DFT results

Compound & Symmetry & System & Theory & Mean nearest-neighbor separation [Å] & Distance between the top and bottom atomic planes of the slab [Å] & Minimum distance between any two atoms [Å] \\
\hline
NbW2Si6 & C2/m & (100) surface, 4.0 Å film & DFT (PBE) & 2.437 & 2.815 & 2.301 \\
Al5N2P2As & R3m & (11-20) surface, 7.1 Å film & DFT (PBEsol) & 2.101 & 6.836 & 1.811 \\